DFT results

| Formula | Symmetry | Method | Average volume per atom [Å³ per atom] |
|---|---|---|---|
| trigonal In5AlN4Sb2 | No. 156 | DFT-r2SCAN | 20.0 |